Simulation summary

formula & symmetry & case & functional & remark & surface energy [J/m2] \\
\hline
tetragonal Pt$_2$Fe (001) surface & I4$_1$/amd, no. 141 & film thickness 11.5 Å & HSE06 & doubtful: it includes the strain energy of another functional's geometry & 2.15 \\
hexagonal VKSe$_2$ (11$\bar{2}$0) surface & P6$_3$/mmc, no. 194 & film thickness 6.9 Å & WC & doubtful: it includes the strain energy of another functional's geometry & 0.45 \\
V3C & Pnma & (100) surface, 8.2 Å film & GGA-PBEsol & - & 3.68 \\
CrB-type niobium monoboride (100) surface & Cmcm, no. 63 & film thickness 4.9 Å & optB88-vdW & doubtful: it includes the strain energy of another functional's geometry & 3.83 \\
orthorhombic IrLaCa$_2$ (010) surface & Pnma, no. 62 & film thickness 14.4 Å & GGA-PBEsol & - & 0.62 \\
orthorhombic Hg$_3$SSe$_2$ (100) surface & Cmc2$_1$, no. 36 & film thickness 6.4 Å & Stillinger-Weber (force field) & - & 0.54 \\
B2NP & P-4m2 & (100) surface, 10.1 Å film & GGA-PBEsol & - & 1.35 \\
orthorhombic ZnCuPd$_3$ (110) surface & Cmcm, no. 63 & film thickness 7.9 Å & vdW-DF-cx & doubtful: it includes the strain energy of another functional's geometry & 2.02 \\
Pb3SnSe3Te & P4mm & (110) surface, 15.7 Å film & SOGGA & doubtful: it includes the strain energy of another functional's geometry & 0.26 \\
VCr5 & Cmmm & (010) surface, 18.0 Å film & MACE-MPA-0 (machine-learned potential) & - & 3.18 \\
cubic WSTe (001) surface & F$\bar{4}$3m, no. 216 & film thickness 10.2 Å & PET-OMAD-S (machine-learned potential) & - & 0.63 \\
stage-1 LiC$_6$ (10$\bar{1}$0) surface & - & film thickness 3.7 Å & GGA-PBEsol & - & 3.85 \\
tetragonal Zn$_5$CuAg$_4$ (110) surface & P4/mmm, no. 123 & film thickness 8.4 Å & HSE06 & doubtful: it includes the strain energy of another functional's geometry & 0.98 \\
orthorhombic cesium tetrabromogallate (100) surface & Pnma, no. 62 & film thickness 12.2 Å & HSE06 & - & 0.05 \\
hexagonal Cu$_2$V (10$\bar{1}$0) surface & P6/mmm, no. 191 & film thickness 14.3 Å & rev-vdW-DF2 & doubtful: it includes the strain energy of another functional's geometry & 2.54 \\
monoclinic Cu$_4$Pt$_3$ (100) surface & C2/m, no. 12 & film thickness 5.2 Å & HSE06 & doubtful: it includes the strain energy of another functional's geometry & 1.59 \\